First-principles data

At the RPBE//rev-vdW-DF2 level, *CO2 → *CO + *O over Ru(10-15) (remark: not checked against measurements) shows a reaction energy relative to isolated adsorbed species, without coadsorbate interactions of -0.99 eV.